Simulation summary

With PBEsol, we obtain for perovskite BaTiO3 with 1 In_Ti and 1 Ta_Ti substitutions in 8 formula units (stress-free Cm structure, most stable atomic arrangement found) (remark: not checked against measurements) a minimum Γ-point optical phonon wavenumber (40-atom cell, without LO/TO splitting) of 90 1/cm and a frequency of the highest zone-center optical mode (40 atoms per cell, no LO/TO splitting) of 820 1/cm.
With PBEsol, we obtain for perovskite BaTiO3 with 1 Ga for Ti and 1 interstitial H in 8 formula units (lowest arrangement found, stress-free, space group P1) (remark: not checked against measurements) a minimum Γ-point optical phonon wavenumber (41-atom cell, without LO/TO splitting) of 74 1/cm and a frequency of the highest zone-center optical mode (41 atoms per cell, no LO/TO splitting) of 3205 1/cm.
With PBEsol, we obtain for rutile TiO2 with 1 In for Ti and 1 F for O in 16 formula units (lowest arrangement found, stress-free, space group Cm) (remark: not checked against measurements) a minimum Γ-point optical phonon wavenumber (48-atom cell, without LO/TO splitting) of 39 1/cm and a frequency of the highest zone-center optical mode (48 atoms per cell, no LO/TO splitting) of 806 1/cm.
With PBEsol, we obtain for a NaCl-type MgO–ZnO superlattice with (001) orientation (1 cation layers alternating with 1, no applied stress, P4/mmm space group) (remark: not checked against measurements) a minimum Γ-point optical phonon wavenumber (8-atom cell, without LO/TO splitting) of 144 1/cm and a frequency of the highest zone-center optical mode (8 atoms per cell, no LO/TO splitting) of 497 1/cm.
Calculations on anatase-phase TiO2 with tungsten substituting for 2 of the titanium atoms and 1 titanium vacancy in 16 formula units (space group C2, fully optimized lattice, most stable atomic arrangement found) with PBEsol (remark: not checked against measurements) yield a minimum Γ-point optical phonon wavenumber (47-atom cell, without LO/TO splitting) of 65 1/cm and a frequency of the highest zone-center optical mode (47 atoms per cell, no LO/TO splitting) of 978 1/cm.
Calculations on an anatase-phase TiO2/GeO2 superlattice with (001) interfaces (5 cation layers alternating with 1, no applied stress, I-4m2 space group) with PBEsol (remark: not checked against measurements) yield a minimum Γ-point optical phonon wavenumber (36-atom cell, without LO/TO splitting) of 50 1/cm and a frequency of the highest zone-center optical mode (36 atoms per cell, no LO/TO splitting) of 819 1/cm.